Simulation summary

MnBr$_{2}$ (C2/m), -0.8% biaxial strain in the (001) plane by rVV10 (remark: doubtful) => harmonic mean of the directional hole effective masses 1.408 m_e
BaMg$_{2}$Bi$_{2}$ (P-3m1) by TPSS => harmonic mean of the directional hole effective masses 0.129 m_e
Hf$_{2}$TiS$_{6}$ (C2/m) by PBE+D3(BJ) => harmonic mean of the directional hole effective masses 0.546 m_e
Ga$_{5}$P$_{3}$As$_{2}$ (R3m), -4.5% uniaxial strain along [1-100] by vdW-DF2 => harmonic mean of the directional hole effective masses 0.135 m_e
Ba$_{3}$ZrSn$_{2}$O$_{9}$ (P4/mmm) by DFT (PBE) => harmonic mean of the directional hole effective masses 1.282 m_e
SnGe$_{2}$Si$_{3}$N$_{8}$ (C2) by PBE+D3(BJ) (remark: doubtful) => harmonic mean of the directional hole effective masses 1.361 m_e
CaCdZn$_{6}$S$_{8}$ (P-42m) by DFT (PBE) => harmonic mean of the directional hole effective masses 0.508 m_e
AgHV$_{2}$O$_{6}$ (R3) by DFT (PBEsol) => harmonic mean of the directional hole effective masses 1.657 m_e
CdTeMoO6 (P-421m), -2.4% biaxial strain in the (001) plane by rev-vdW-DF2 => harmonic mean of the directional hole effective masses 1.820 m_e, E$_{strained}$ − E$_{unstrained}$ 9.797 meV/atom, mean in-plane normal stress in the tension-positive convention -4.549 GPa
Y$_{2}$TaNbO$_{8}$ (C2) by LAK => harmonic mean of the directional hole effective masses 1.847 m_e
Pb$_{2}$ZrTiO$_{6}$ (I4mm), -2.4% biaxial strain in the (001) plane, other dimensions held by DFT (PBEsol) => harmonic mean of the directional hole effective masses 0.448 m_e, E$_{strained}$ − E$_{unstrained}$ 18.97 meV/atom, mean in-plane normal stress in the tension-positive convention -9.633 GPa
ZnSnO$_{2}$ (P4mm) by PBE+D3(BJ) (remark: doubtful) => harmonic mean of the directional hole effective masses 1.079 m_e
KCaZrTaO6 (F-43m) by RPBE (remark: doubtful) => harmonic mean of the directional hole effective masses 1.436 m_e
YSc$_{2}$N$_{3}$ (Cmcm), -2.25% uniaxial strain along [010] by DFT (PBE) => harmonic mean of the directional hole effective masses 0.351 m_e, E$_{strained}$ − E$_{unstrained}$ 1.707 meV/atom, uniaxial tensile stress (negative in compression) -1.556 GPa
Ce$_{2}$TiO$_{6}$ (P-3m1), on the lattice of Ce2ZrO6 by BLYP+U => harmonic mean of the directional hole effective masses 1.380 m_e
Ta$_{3}$NbN$_{4}$O$_{4}$ (Cm), -3% biaxial strain in the (100) plane, other dimensions held by r2SCAN meta-GGA => harmonic mean of the directional hole effective masses 1.011 m_e, mean in-plane normal stress in the tension-positive convention -18.15 GPa
SnGeSiN$_{4}$ (Cm) by DFT (PBEsol) => harmonic mean of the directional hole effective masses 0.648 m_e
BAl$_{5}$N$_{5}$P (P3m1) by DFT-LDA => harmonic mean of the directional hole effective masses 0.396 m_e
LaScTa2O8 (P2), on the lattice of YScTa2O8 by rSCAN (remark: doubtful) => harmonic mean of the directional hole effective masses 1.839 m_e
In4PAs3 (I-42m) by mBJ => harmonic mean of the directional hole effective masses 0.141 m_e
ZrSnS$_{3}$Se (P3m1) by r2SCAN+rVV10 => harmonic mean of the directional hole effective masses 0.338 m_e
SiGe$_{5}$N$_{8}$ (Pm), +0.75% uniaxial strain along [001] by r2SCAN meta-GGA (remark: doubtful) => harmonic mean of the directional hole effective masses 5.582 m_e
MgScAlO$_{4}$ (R3m) by DFT (PBEsol) => harmonic mean of the directional hole effective masses 0.901 m_e
Na$_{3}$V$_{6}$N$_{11}$ (P4bm), at 5 GPa by r2SCAN+rVV10 => harmonic mean of the directional hole effective masses 1.473 m_e
InGa$_{3}$Se$_{4}$ (P3m1) by PBE+D3(BJ) => harmonic mean of the directional hole effective masses 0.187 m_e
Cs$_{5}$RbCl$_{6}$ (P2/m) by WC => harmonic mean of the directional hole effective masses 1.272 m_e, polycrystalline shear modulus in the Voigt-Reuss-Hill approximation 12.12 GPa, Young's modulus E in the Hill approximation 30.41 GPa
Ge$_{2}$Sc$_{2}$SeTe$_{4}$ (Cm) by r2SCAN meta-GGA => harmonic mean of the directional hole effective masses 0.166 m_e
MgZnAl4O8 (F-43m), at 5 GPa by DFT (PBE) (remark: doubtful) => harmonic mean of the directional hole effective masses 1.087 m_e
KCuH2Te2 (Pm), on the lattice of KNaH2Te2 by LDA+U => harmonic mean of the directional hole effective masses 0.594 m_e
KLaZr$_{2}$O$_{6}$ (Amm2) by r2SCAN meta-GGA => harmonic mean of the directional hole effective masses 1.406 m_e
CaCN$_{2}$ (R-3m), +1% biaxial strain in the (0001) plane by DFT (PBE) => harmonic mean of the directional hole effective masses 0.898 m_e, E$_{strained}$ − E$_{unstrained}$ 0.814 meV/atom, mean in-plane normal stress in the tension-positive convention 1.027 GPa
GeSi$_{2}$N$_{4}$ (P2$_{1}$/m), at 10 GPa by GFN1-xTB (tight binding) => harmonic mean of the directional hole effective masses 2.085 m_e